Simulation summary

[r2SCAN meta-GGA] LaPtCuSn2 (space group I-4m2): theoretical band gap = 0.00 eV
[r2SCAN meta-GGA] GaNbTiC (space group P63mc): volume = 14.0 Å³/atom